Simulation summary

Q: What does scalar-relativistic CCSD(T) give for a free pair of neutral scandium and barium atoms (lowest-energy electronic solution found, vs. two non-interacting atoms) (remark: not checked against measurements)?
A: The interatomic potential energy U(r) at r = 0.4 Å is 3592.1 eV, the interatomic potential energy U(r) at r = 0.45 Å is 2624.7 eV, the interatomic potential energy U(r) at r = 0.5 Å is 1937.1 eV, the interatomic potential energy U(r) at r = 0.6 Å is 1074.8 eV, the interatomic potential energy U(r) at r = 0.7 Å is 642.0 eV and the interatomic potential energy U(r) at r = 0.8 Å is 411.7 eV.

Q: What does scalar-relativistic ωB97M-V give for a free pair of neutral sodium and iridium atoms (lowest-energy electronic solution found, vs. two non-interacting atoms) (remark: not checked against measurements; lacks spin-orbit coupling, which matters here)?
A: The interatomic potential energy U(r) at r = 1.5 Å is 10.04 eV, the interatomic potential energy U(r) at r = 1.6 Å is 6.591 eV, the interatomic potential energy U(r) at r = 1.8 Å is 2.124 eV, the interatomic potential energy U(r) at r = 2 Å is -0.046 eV and the interatomic potential energy U(r) at r = 2.2 Å is -1.155 eV.

Task: estimate the scalar-relativistic Hartree-Fock result for a free pair of neutral nitrogen and rhodium atoms (lowest-energy electronic solution found, vs. two non-interacting atoms) (remark: not checked against measurements).
Answer: interatomic potential energy U(r) at r = 0.45 Å 868.5 eV, interatomic potential energy U(r) at r = 0.5 Å 646.7 eV, interatomic potential energy U(r) at r = 0.6 Å 358.7 eV, interatomic potential energy U(r) at r = 0.7 Å 194.9 eV, interatomic potential energy U(r) at r = 0.8 Å 106.5 eV and interatomic potential energy U(r) at r = 0.9 Å 58.93 eV

Task: estimate the scalar-relativistic MP2 result for a free pair of neutral lithium and oxygen atoms (lowest-energy electronic solution found, vs. two non-interacting atoms) (remark: not checked against measurements).
Answer: interatomic potential energy U(r) at r = 0.6 Å 40.28 eV, interatomic potential energy U(r) at r = 0.7 Å 26.93 eV, interatomic potential energy U(r) at r = 0.8 Å 16.88 eV, interatomic potential energy U(r) at r = 0.9 Å 9.167 eV, interatomic potential energy U(r) at r = 1 Å 4.022 eV and interatomic potential energy U(r) at r = 1.1 Å 0.761 eV

Task: estimate the scalar-relativistic LDA result for an isolated pair of neutral As and Sb atoms (lowest electronic state found, relative to the separate atoms) (remark: not checked against measurements).
Answer: interatomic potential energy U(r) at r = 1.3 Å 47.78 eV, interatomic potential energy U(r) at r = 1.4 Å 30.00 eV, interatomic potential energy U(r) at r = 1.5 Å 17.96 eV, interatomic potential energy U(r) at r = 1.6 Å 9.762 eV, interatomic potential energy U(r) at r = 1.8 Å 0.492 eV and interatomic potential energy U(r) at r = 2 Å -3.385 eV

Q: What does scalar-relativistic LDA give for a free pair of neutral boron and palladium atoms (lowest-energy electronic solution found, vs. two non-interacting atoms) (remark: not checked against measurements)?
A: The interatomic potential energy U(r) at r = 0.125 Å is 10501.0 eV, the interatomic potential energy U(r) at r = 0.15 Å is 7612.5 eV, the interatomic potential energy U(r) at r = 0.2 Å is 4496.0 eV, the interatomic potential energy U(r) at r = 0.25 Å is 2865.6 eV, the interatomic potential energy U(r) at r = 0.3 Å is 1884.9 eV and the interatomic potential energy U(r) at r = 0.35 Å is 1279.6 eV.

Task: estimate the scalar-relativistic Hartree-Fock result for a free pair of neutral lithium and hafnium atoms (lowest-energy electronic solution found, vs. two non-interacting atoms) (remark: not checked against measurements).
Answer: interatomic potential energy U(r) at r = 0.4 Å 680.4 eV, interatomic potential energy U(r) at r = 0.45 Å 489.3 eV, interatomic potential energy U(r) at r = 0.5 Å 358.7 eV and interatomic potential energy U(r) at r = 0.6 Å 204.4 eV

Task: estimate the scalar-relativistic PBE0 result for an isolated pair of neutral Sc and Br atoms (lowest electronic state found, relative to the separate atoms) (remark: not checked against measurements).
Answer: interatomic potential energy U(r) at r = 0.25 Å 7967.2 eV, interatomic potential energy U(r) at r = 0.3 Å 5197.3 eV, interatomic potential energy U(r) at r = 0.35 Å 3595.7 eV, interatomic potential energy U(r) at r = 0.4 Å 2557.3 eV, interatomic potential energy U(r) at r = 0.45 Å 1793.3 eV and interatomic potential energy U(r) at r = 0.5 Å 1291.7 eV

Q: What does scalar-relativistic LDA give for a free pair of neutral tin and xenon atoms (lowest-energy electronic solution found, vs. two non-interacting atoms) (remark: not checked against measurements)?
A: The interatomic potential energy U(r) at r = 1.4 Å is 64.68 eV, the interatomic potential energy U(r) at r = 1.5 Å is 45.35 eV, the interatomic potential energy U(r) at r = 1.6 Å is 31.86 eV, the interatomic potential energy U(r) at r = 1.8 Å is 15.57 eV, the interatomic potential energy U(r) at r = 2 Å is 7.354 eV and the interatomic potential energy U(r) at r = 2.2 Å is 3.237 eV.

Q: What does scalar-relativistic LDA give for a free pair of neutral hydrogen and nickel atoms (lowest-energy electronic solution found, vs. two non-interacting atoms) (remark: not checked against measurements)?
A: The interatomic potential energy U(r) at r = 0.25 Å is 396.0 eV, the interatomic potential energy U(r) at r = 0.3 Å is 255.2 eV, the interatomic potential energy U(r) at r = 0.35 Å is 169.2 eV, the interatomic potential energy U(r) at r = 0.4 Å is 115.2 eV, the interatomic potential energy U(r) at r = 0.45 Å is 80.21 eV and the interatomic potential energy U(r) at r = 0.5 Å is 56.88 eV.

Q: What does scalar-relativistic PBE0 give for a free pair of neutral carbon and zirconium atoms (lowest-energy electronic solution found, vs. two non-interacting atoms) (remark: not checked against measurements)?
A: The interatomic potential energy U(r) at r = 1.5 Å is -3.623 eV.

Q: What does scalar-relativistic LDA give for a free pair of neutral fluorine and yttrium atoms (lowest-energy electronic solution found, vs. two non-interacting atoms) (remark: not checked against measurements)?
A: The interatomic potential energy U(r) at r = 1 Å is 45.55 eV, the interatomic potential energy U(r) at r = 1.1 Å is 25.54 eV, the interatomic potential energy U(r) at r = 1.2 Å is 12.91 eV, the interatomic potential energy U(r) at r = 1.3 Å is 4.654 eV, the interatomic potential energy U(r) at r = 1.4 Å is -0.751 eV and the interatomic potential energy U(r) at r = 1.5 Å is -4.196 eV.

Q: What does scalar-relativistic ωB97M-V give for an isolated pair of neutral Ti and Se atoms (lowest electronic state found, relative to the separate atoms) (remark: not checked against measurements)?
A: The interatomic potential energy U(r) at r = 0.6 Å is 714.1 eV, the interatomic potential energy U(r) at r = 0.7 Å is 435.3 eV, the interatomic potential energy U(r) at r = 0.8 Å is 277.4 eV, the interatomic potential energy U(r) at r = 0.9 Å is 178.3 eV, the interatomic potential energy U(r) at r = 1 Å is 114.3 eV and the interatomic potential energy U(r) at r = 1.1 Å is 73.05 eV.

Task: estimate the scalar-relativistic PBE0 result for a free pair of neutral hydrogen and tantalum atoms (lowest-energy electronic solution found, vs. two non-interacting atoms) (remark: not checked against measurements; lacks spin-orbit coupling, which matters here).
Answer: interatomic potential energy U(r) at r = 1 Å 8.290 eV, interatomic potential energy U(r) at r = 1.1 Å 4.201 eV, interatomic potential energy U(r) at r = 1.2 Å 1.548 eV, interatomic potential energy U(r) at r = 1.3 Å -0.249 eV and interatomic potential energy U(r) at r = 1.4 Å -1.416 eV

Q: What does scalar-relativistic ωB97M-V give for a free pair of neutral iron and cobalt atoms (lowest-energy electronic solution found, vs. two non-interacting atoms) (remark: not checked against measurements)?
A: The interatomic potential energy U(r) at r = 0.25 Å is 7588.9 eV, the interatomic potential energy U(r) at r = 0.3 Å is 4892.3 eV, the interatomic potential energy U(r) at r = 0.35 Å is 3327.6 eV, the interatomic potential energy U(r) at r = 0.4 Å is 2359.9 eV, the interatomic potential energy U(r) at r = 0.45 Å is 1628.6 eV and the interatomic potential energy U(r) at r = 0.5 Å is 1131.8 eV.

Task: estimate the scalar-relativistic LDA result for an isolated pair of neutral Cr and Ru atoms (lowest electronic state found, relative to the separate atoms) (remark: not checked against measurements).
Answer: interatomic potential energy U(r) at r = 1.2 Å 28.61 eV, interatomic potential energy U(r) at r = 1.3 Å 13.34 eV, interatomic potential energy U(r) at r = 1.4 Å 4.372 eV, interatomic potential energy U(r) at r = 1.5 Å -0.633 eV, interatomic potential energy U(r) at r = 1.6 Å -3.226 eV and interatomic potential energy U(r) at r = 1.8 Å -4.712 eV

Q: What does scalar-relativistic Hartree-Fock give for an isolated pair of neutral Ar and Pd atoms (lowest electronic state found, relative to the separate atoms) (remark: not checked against measurements)?
A: The interatomic potential energy U(r) at r = 2 Å is 2.027 eV, the interatomic potential energy U(r) at r = 2.2 Å is 0.998 eV and the interatomic potential energy U(r) at r = 2.4 Å is 0.541 eV.

Q: What does scalar-relativistic Hartree-Fock give for a free pair of neutral krypton and ruthenium atoms (lowest-energy electronic solution found, vs. two non-interacting atoms) (remark: not checked against measurements)?
A: The interatomic potential energy U(r) at r = 0.8 Å is 483.1 eV, the interatomic potential energy U(r) at r = 0.9 Å is 307.0 eV, the interatomic potential energy U(r) at r = 1 Å is 195.4 eV, the interatomic potential energy U(r) at r = 1.1 Å is 125.9 eV, the interatomic potential energy U(r) at r = 1.2 Å is 82.41 eV and the interatomic potential energy U(r) at r = 1.3 Å is 55.04 eV.

Task: estimate the scalar-relativistic MP2 result for a free pair of neutral chromium and lutetium atoms (lowest-energy electronic solution found, vs. two non-interacting atoms) (remark: not checked against measurements).
Answer: interatomic potential energy U(r) at r = 0.35 Å 6282.3 eV, interatomic potential energy U(r) at r = 0.4 Å 4254.8 eV, interatomic potential energy U(r) at r = 0.45 Å 2942.7 eV, interatomic potential energy U(r) at r = 0.5 Å 2089.1 eV, interatomic potential energy U(r) at r = 0.6 Å 1121.1 eV and interatomic potential energy U(r) at r = 0.7 Å 623.8 eV

Q: What does scalar-relativistic PBE0 give for a free pair of neutral argon and potassium atoms (lowest-energy electronic solution found, vs. two non-interacting atoms) (remark: not checked against measurements)?
A: The interatomic potential energy U(r) at r = 0.45 Å is 1071.0 eV, the interatomic potential energy U(r) at r = 0.5 Å is 812.2 eV, the interatomic potential energy U(r) at r = 0.6 Å is 500.7 eV, the interatomic potential energy U(r) at r = 0.7 Å is 330.8 eV, the interatomic potential energy U(r) at r = 0.8 Å is 218.1 eV and the interatomic potential energy U(r) at r = 0.9 Å is 142.6 eV.

Task: estimate the scalar-relativistic r2SCAN result for a free pair of neutral argon and antimony atoms (lowest-energy electronic solution found, vs. two non-interacting atoms) (remark: not checked against measurements).
Answer: interatomic potential energy U(r) at r = 2 Å 4.621 eV, interatomic potential energy U(r) at r = 2.2 Å 2.792 eV, interatomic potential energy U(r) at r = 2.4 Å 1.994 eV, interatomic potential energy U(r) at r = 2.6 Å 1.139 eV, interatomic potential energy U(r) at r = 2.8 Å 0.632 eV and interatomic potential energy U(r) at r = 3 Å 0.343 eV

Q: What does scalar-relativistic CCSD(T) give for a free pair of neutral scandium and cesium atoms (lowest-energy electronic solution found, vs. two non-interacting atoms) (remark: not checked against measurements)?
A: The interatomic potential energy U(r) at r = 0.4 Å is 3562.7 eV, the interatomic potential energy U(r) at r = 0.45 Å is 2603.1 eV, the interatomic potential energy U(r) at r = 0.5 Å is 1932.1 eV, the interatomic potential energy U(r) at r = 0.6 Å is 1081.1 eV, the interatomic potential energy U(r) at r = 0.7 Å is 647.7 eV and the interatomic potential energy U(r) at r = 0.8 Å is 417.4 eV.

Task: estimate the scalar-relativistic LDA result for a free pair of neutral neon and zirconium atoms (lowest-energy electronic solution found, vs. two non-interacting atoms) (remark: not checked against measurements).
Answer: interatomic potential energy U(r) at r = 0.2 Å 7632.0 eV, interatomic potential energy U(r) at r = 0.25 Å 4774.8 eV, interatomic potential energy U(r) at r = 0.3 Å 3117.2 eV, interatomic potential energy U(r) at r = 0.35 Å 2121.2 eV, interatomic potential energy U(r) at r = 0.4 Å 1501.7 eV and interatomic potential energy U(r) at r = 0.45 Å 1099.8 eV

Task: estimate the scalar-relativistic Hartree-Fock result for a free pair of neutral cobalt and krypton atoms (lowest-energy electronic solution found, vs. two non-interacting atoms) (remark: not checked against measurements).
Answer: interatomic potential energy U(r) at r = 2 Å 3.975 eV, interatomic potential energy U(r) at r = 2.2 Å 2.420 eV, interatomic potential energy U(r) at r = 2.4 Å 1.553 eV, interatomic potential energy U(r) at r = 2.6 Å 1.029 eV and interatomic potential energy U(r) at r = 2.8 Å 0.689 eV